r2SCAN+rVV10 with HSE06 band edges gives a Sn-site vacancy (V_Sn) in BaZnSnS4 (barium zinc tin sulfide) (space group Fdd2, no. 43) (site 16b at 0.07 0.38 0.29) (remark: further charges may be stable) a zero phonon line (hole capture at charge -2) of 1.99 eV, a relaxation energy (hole capture at charge -2) of 0.89 eV, a mean phonon energy (hole capture at charge -2) of 15 meV, a lower bound on the Huang Rhys factor (hole capture at charge -2) of 61.1, a classical barrier to nonradiative capture (hole capture at charge -2) of 0.34 eV and an emission peak if radiative (hole capture at charge -2) of 1.10 eV.
r2SCAN predicts that a (010) slab of Sr-Pt-Sn compound Sr2PtSn2 (space group C2/m, no. 12) (Sr2PtSn2 termination above Sr2PtSn2) has a work function of 3.30 eV.
r2SCAN with HSE06 band edges predicts that Be on Zn's site in ZnBe2S3 (space group Fdd2) (in the growth that favours it most) has a formation energy with Fermi level in mid gap of 0.02 eV.
r2SCAN predicts that a (103) slab of BaCo2Ge2 (barium cobalt germanide) (space group I4/mmm, no. 139) (Co termination above Ge) has a tensile surface stress averaged over directions of 0.1 N/m.